Computed values

Within r2SCAN, NaCuHfTeSe<sub>2</sub> (Cmcm) is found to have an occupied Te 5p band centre relative to the VBM of -3.49 eV, a number of 4p electrons per selenium atom in filled states of 4.8 and an occupied Se 4p band centre relative to the VBM of -3.89 eV.
Within r2SCAN, the 119Sn Mössbauer spectrum of La2Ir2Sn (Immm) is found to have a chemical isomer shift of tin relative to SnO<sub>2</sub> or CaSnO<sub>3</sub> of 1.64 mm/s, a QS(Sn) of -0.48 mm/s, a V<sub>zz</sub> at the Sn nucleus of 5.73 ×10²¹ V/m² and an EFG asymmetry (Sn) of 0.11.
Within HSE06, Ba3In2Sb4 (C2/m) is found to have a calculated fundamental gap including spin–orbit effects of 0.00 eV.
Within r2SCAN, Sr<sub>2</sub>NiCuGe<sub>4</sub> (Amm2) is found to have a ΔE<sub>f</sub> of -0.50 eV per atom.
Ca2ScPd4Ga3 (P-4m2) was studied in r2SCAN, where its Ca 3d PDOS at E<sub>F</sub> (states/eV/Ca atom) equals 0.40, its Sc 3d PDOS at E<sub>F</sub> (states/eV/Sc atom) equals 0.91, its Pd 4d PDOS at E<sub>F</sub> (states/eV/Pd atom) equals 0.23, its Ga 4s PDOS at E<sub>F</sub> (states/eV/Ga atom) equals 0.053 and its Ga 4p PDOS at E<sub>F</sub> (states/eV/Ga atom) equals 0.61.
Gd<sub>4</sub>CoI<sub>5</sub> (P-1) was studied in HSE06, where its calculated direct gap E<sub>g</sub>^dir equals 0.31 eV.
Tl<sub>2</sub>PtRh<sub>2</sub>Se<sub>6</sub> (C2/m) was studied in r2SCAN+rVV10, where its occupied Rh 4d band centre relative to the VBM equals -2.69 eV, its number of 4p electrons per selenium atom in filled states equals 4.3 and its occupied Se 4p band centre relative to the VBM equals -3.56 eV.
YPt2Sn (P63/mmc) was studied in r2SCAN, where its average atomic basin volume of yttrium from Bader analysis equals 14.4 Å3, its average atomic basin volume of platinum from Bader analysis equals 23.5 Å3 and its average atomic basin volume of tin from Bader analysis equals 19.2 Å3.
Within r2SCAN, SrCu<sub>2</sub>P<sub>2</sub> (I4/mmm) is found to have a shortest P–P bond length of 2.39 Å, a Cu–P nearest-neighbor distance of 2.41 Å and a Sr–P nearest-neighbor distance of 3.15 Å.
Within GW (G₀W₀@r2SCAN), pyrochlore In<sub>2</sub>Si<sub>2</sub>O<sub>7</sub> is found to have a calculated direct gap E<sub>g</sub>^dir of 4.88 eV, a QP renormalization factor Z<sub>VBM</sub> of 0.79, a Z factor at the conduction band edge of 0.85, a calculated fundamental gap including spin–orbit effects of 4.35 eV and a calculated smallest same-k valence-to-conduction gap with SOC of 4.87 eV.
Ca<sub>2</sub>NiRhSi<sub>2</sub> (P-4m2) was studied in r2SCAN, where its ε<sub>2</sub>^inter(0.5 eV) equals 41, its ε<sub>2</sub>^inter(0.75 eV) equals 30, its ε<sub>2</sub>^inter(1 eV) equals 19, its ε<sub>2</sub>^inter(1.25 eV) equals 17, its ε<sub>2</sub>^inter(1.5 eV) equals 16 and its ε<sub>2</sub>^inter(2 eV) equals 15.
Within r2SCAN+U, NaMnVO<sub>4</sub> (Pnma) is found to have an AFM ordering temperature (T<sub>N</sub>) of 7.9 K, a magnetic transition temperature (MFA) of 22 K, a T<sub>CW</sub> of -17 K, an energy span of the magnon dispersion of 2.4 meV and a max. magnon speed of 1.0 km/s.
SrFeP<sub>2</sub>O<sub>7</sub> (P2<sub>1</sub>/c) was studied in HSE06, where its calculated direct gap E<sub>g</sub>^dir equals 4.24 eV.
C<sub>15</sub>H<sub>11</sub>NO<sub>2</sub> (P2<sub>1</sub>) was studied in r2SCAN+rVV10, where its average volume per atom equals 9.5 Å3/atom.
Sc2NiRh3 (R-3m) was studied in r2SCAN, where its real relative permittivity (n² − k²) at 633 nm equals -10 and its absorptive part ε<sub>2</sub> of the complex permittivity for 633 nm light equals 36.
Within r2SCAN, LaYAgZn (P4mm) is found to have a number of 5d electrons per lanthanum atom in filled states of 2.5, a band center ε_5d − E<sub>F</sub> of occupied La states of -1.55 eV, a number of 4f electrons per lanthanum atom in filled states of 0.1, a band center ε_4f − E<sub>F</sub> of occupied La states of -1.10 eV, a number of 4d electrons per yttrium atom in filled states of 2.3 and a band center ε_4d − E<sub>F</sub> of occupied Y states of -1.84 eV.
C<sub>15</sub>H<sub>12</sub>CrN<sub>2</sub>O<sub>2</sub>S<sub>2</sub> (P-1) was studied in r2SCAN+rVV10, where its average atomic basin volume of nitrogen from Bader analysis equals 15.9 Å3, its average atomic basin volume of hydrogen from Bader analysis equals 6.5 Å3, its average atomic basin volume of chromium from Bader analysis equals 8.6 Å3, its average atomic basin volume of carbon from Bader analysis equals 10.5 Å3, its average atomic basin volume of oxygen from Bader analysis equals 20.3 Å3 and its average atomic basin volume of sulfur from Bader analysis equals 19.4 Å3.
Sc<sub>3</sub>MgFe<sub>2</sub> (P4/mmm) was studied in r2SCAN, where its shortest Fe–Fe bond length equals 2.70 Å, its Sc–Fe nearest-neighbor distance equals 2.73 Å and its Sc–Mg nearest-neighbor distance equals 3.21 Å.
CaTi<sub>2</sub>Rh<sub>3</sub> (P4/mmm) was studied in r2SCAN, where its ε<sub>2</sub>^inter(0.5 eV) equals 51, its ε<sub>2</sub>^inter(0.75 eV) equals 46, its ε<sub>2</sub>^inter(1 eV) equals 37, its ε<sub>2</sub>^inter(1.25 eV) equals 28, its ε<sub>2</sub>^inter(1.5 eV) equals 21 and its ε<sub>2</sub>^inter(2 eV) equals 16.
Within r2SCAN+U, ZnMnCr<sub>2</sub>F<sub>8</sub> (C2/m) is found to have a saturation magnetization of 0.23 T.
Within r2SCAN+rVV10, PtCrTe<sub>4</sub> (P2/m) is found to have a shear modulus G of 20.0 GPa, a Young modulus of 52.6 GPa, a Poisson's ratio ν of 0.31, a mass per unit volume of 8.17 g/cm3, a bulk modulus of elasticity of 42.8 GPa and a universal anisotropy index A^U of 1.7.
Within r2SCAN, CuCmOTe (P4/nmm) is found to have a density of states effective mass for electrons of 4.3 mₑ, a CB effective density of states at 300 K of 2.3e+20 cm^-3, a spacing of the two lowest conduction bands in the spin channel of the CBM of 0.22 eV, an effective mass of a hole (m*<sub>h</sub>) of 0.51 mₑ, a m*<sub>DOS</sub>,h of 2.1 mₑ and a hole effective density of states (Nv) at 300 K of 7.7e+19 cm^-3.
Within HSE06, MgNi<sub>2</sub>O<sub>4</sub> (P-1) is found to have a magnitude of the largest Ni magnetic moment within atomic spheres of 1.67 μB and a magnitude of the largest O magnetic moment within atomic spheres of 0.12 μB.
Ti5Mo4Pd (P4/mmm) was studied in r2SCAN, where its volume-specific absorption cross-section σ<sub>abs</sub>/V of a small sphere in H₂O (400–700 nm) equals 13 μm²/μm³ and its volume-specific absorption cross-section σ<sub>abs</sub>/V of a small sphere in H₂O (700–1350 nm) equals 3.8 μm²/μm³.